We ran DFT (r2SCAN) on Sc4AsTeSe3 in No. 8 and found that its electronic density of states near the Fermi level (within about 0.4 eV) is 0.353 states/eV per atom, its shear modulus (VRH average) is 43.17 GPa, its modulus of elasticity (Hill average) is 105.1 GPa, its mixing enthalpy with respect to I4/m Sc4AsSe4 and I4/m Sc4AsTe4 is 23.50 meV per atom, its ν_VRH is 0.218 and its polycrystalline longitudinal elastic wave velocity v_l is 4.965 km/s.

We ran DFT (PBEsol) on the (11-20) surface plane of Y2SnC in No. 166 (5.4-Å-thick slab) and found that its electronic density of states near the Fermi level (within about 0.2 eV) is 0.605 states/eV per atom.

When Pb4SnTe5 in No. 139 is calculated with hybrid DFT (HSE06), the formation energy is -0.43 eV/atom.

When the (001) surface plane of NaCl-type thorium mononitride (7.7-Å-thick slab) is calculated with hybrid DFT (HSE06), the electronic density of states near the Fermi level (within about 0.2 eV) is 0.286 states/eV per atom.

We ran hybrid DFT (HSE06) on a substitutional niobium impurity at the molybdenum site in WMo2Cr in No. 123 (1/16 substitution) and found that its electronic density of states near the Fermi level (within about 0.4 eV) is 0.404 states/eV per atom.

When the (100) surface plane of Mo6Ag in No. 69 (7.8-Å-thick slab) is calculated with DFT (PBEsol), the surface energy γ is 3.00 J/m^2.

We ran hybrid DFT (HSE06) on the (0001) surface plane of Fe3Ir in No. 166 (5.1-Å-thick slab) and found that its theoretical electronic band gap is 0.00 eV.

When the (010) surface of TaV2N in C2/m (8.7 Å film) is calculated with DFT (PBEsol), the surface energy γ is 2.56 J/m^2.

We ran hybrid DFT (HSE06) on BaYCuSe3 in P21/m and found that its mean atomic volume is 27.1 Å³/atom.

We ran hybrid DFT (HSE06) on the (11-20) surface of Sr2PdZn in R3m (6.6 Å film) and found that its work function is 2.93 eV.

When the (110) surface plane of Zr3ZnIn2 in No. 123 (8.7-Å-thick slab) is calculated with OFR2 (remark: doubtful: it includes the strain energy of another functional's geometry), the surface energy γ is 1.48 J/m^2.

When Ta4CN3 in No. 187 is calculated with DFT (PBEsol), the electronic density of states near the Fermi level (within about 0.2 eV) is 0.344 states/eV per atom, the shear modulus (VRH average) is 234.4 GPa, the modulus of elasticity (Hill average) is 573.6 GPa, the C11 is 640.0 GPa, the C12 is 208.9 GPa and the C13 is 143.3 GPa.